HSE06 run on low quartz (SiO₂), complex formed by silicon-site zirconium and a lithium interstitial defect, charge 0, spin 1/2, about C2 symmetry, nucleus: Zr with 4 O at 1.95 to 2.08 Å, part of the defect and with the most spin (remark: hardly checked against measurements for such a metal; much of the isotropic part may be the PAW potential's error; the isotropic part is numerically unsure by about 3 MHz; the orbital term is left out, and may be large; the isotropic part lacks core polarization) finished: principal ⁹¹Zr hyperfine value (smallest in size) = -213 MHz, principal ⁹¹Zr hyperfine value (middle in size) = -254 MHz, principal ⁹¹Zr hyperfine value (largest in size) = -260 MHz
HSE06 run on monoclinic ZrO₂, complex formed by oxygen-site chlorine and zirconium-site magnesium, charge 0, spin 1/2, on the O site with 3 Zr at a mean 2.09 Å, about C1 symmetry, nucleus: Zr with 7 O at 2.09 to 2.21 Å and 1 Cl at 3.26 Å, 2.14 Å from the atom with the most spin (remark: this charge is never the stable one; the isotropic part is numerically unsure by about 3 MHz; the isotropic part lacks core polarization) finished: principal ⁹¹Zr hyperfine value (smallest in size) = 10.6 MHz, principal ⁹¹Zr hyperfine value (middle in size) = 11.9 MHz, principal ⁹¹Zr hyperfine value (largest in size) = 12.7 MHz